Relaxed structures from a DFT study of Cl on Se's site in Zn4SeS3 (P-43m)

They can include metastable forms and reference structures, such as a clean host or a free molecule. Learned potentials proposed many of the starting structures, and made any amorphous part.

A periodic cell (ClS18Se5Zn24, net moment 1 μB), relaxed in DD-RSH-CAM:
48
Lattice="-5.4591 -5.4591 5.4591 -5.4591 5.4591 5.4591 -5.4591 0 -10.9182" pbc="T T T"
Zn -6.927 1.474 -6.891
Se -5.494 0.032 -5.489
S -8.199 -2.731 -5.448
S -8.204 2.734 -5.351
Zn -6.856 -1.377 -4.065
Zn -9.486 -4.044 -4.044
Zn -12.378 -1.426 -3.993
Zn -9.537 1.357 -4.047
S -10.888 2.767 -2.754
S -10.871 -2.739 -2.741
S -5.46 -2.722 -2.743
S -8.18 -0.003 -2.711
S -2.728 0.003 -2.736
S -5.459 2.729 -2.724
Zn -6.856 -4.049 -1.407
Zn -9.497 -1.407 -1.389
Zn -4.092 -1.367 -1.409
Zn -6.848 1.396 -1.383
Zn -12.293 1.457 -1.402
Zn -9.528 4.095 -1.39
S -8.176 -2.736 0.015
Se -10.915 0.014 -0.02
Se -5.431 0.031 0.036
Cl -0.036 0.031 0.029
S -8.205 2.741 -0.024
Zn -9.539 -4.06 1.39
Zn -12.29 -1.38 1.407
Zn -6.852 -1.381 1.395
Zn -9.516 1.407 1.389
Zn -6.877 4.08 1.363
Zn -4.03 1.474 1.464
S -5.472 -2.736 2.74
S -13.649 0.007 2.716
S -8.202 -0.002 2.72
S -2.727 -0.036 2.725
S -5.572 2.74 2.735
Zn -6.883 -4.048 4.02
Zn -9.516 -1.404 4.049
Zn -4.071 -1.405 4.068
Zn -6.868 1.362 4.075
S -8.17 -2.74 5.419
Se -10.905 0.014 5.447
S -8.178 2.77 5.412
Se -5.482 -0.04 5.481
Zn -9.522 1.458 6.824
Zn -6.898 4.013 6.885
S -8.188 0.135 8.18
Zn -8.986 -1.914 8.983

A periodic cell (ClS18Se5Zn24, charge -1), relaxed in DD-RSH-CAM:
48
Lattice="-5.4591 -5.4591 5.4591 -5.4591 5.4591 5.4591 -5.4591 0 -10.9182" pbc="T T T"
Zn -6.786 1.388 -7.004
Zn -9.549 -1.384 -6.824
S -8.076 -2.614 -5.532
Se -5.444 0.005 -5.519
S -8.086 2.629 -5.507
Zn -9.15 -4.497 -4.504
Zn -12.248 -1.501 -4.057
Zn -6.835 -1.336 -4.062
Zn -9.49 1.389 -4.143
S -10.779 -2.937 -2.96
S -13.531 -0.01 -2.79
S -2.839 -0.022 -2.815
S -10.86 2.801 -2.835
S -8.217 -0.005 -2.732
S -5.451 2.706 -2.709
Zn -9.589 -1.51 -1.532
Zn -12.259 1.463 -1.473
Zn -4.089 -1.4 -1.387
Zn -6.882 1.375 -1.394
Zn -9.477 4.061 -1.4
Zn -6.832 -4.024 -1.34
Zn -14.504 -0.755 -0.743
Cl -0.764 -0.144 -0.156
Se -10.933 -0.056 -0.078
S -8.204 -2.686 -0.009
Se -5.473 0.008 0.035
S -8.208 2.686 0.02
Zn -9.563 -4.037 1.329
Zn -12.325 -1.434 1.405
Zn -6.869 -1.403 1.427
Zn -9.566 1.34 1.368
Zn -1.624 -1.521 1.468
Zn -4.18 1.495 1.493
Zn -6.861 3.97 1.471
S -8.211 0.002 2.74
S -2.816 0.01 2.719
S -10.928 2.726 2.714
S -5.493 -2.78 2.784
S -13.526 -0.032 2.846
S -5.428 2.851 2.882
Zn -7.12 -3.977 3.956
Zn -6.85 1.448 4.03
Zn -9.571 -1.357 4.081
Se -5.503 0.002 5.449
S -8.28 -2.7 5.485
Se -10.98 -0.031 5.519
S -8.316 2.631 5.462
Zn -9.56 1.293 6.929
